Simulation summary

## Ti$_3$VO$_8$ (Cm), -1% isotropic strain within the (001) plane
DFT-LDA results
net magnetic moment: 0.1 μB/atom

## IrNi2PdSi4 (No. 6)
SCAN results
remark: doubtful: it includes the strain energy of another functional's geometry
formation energy: -0.6 eV/atom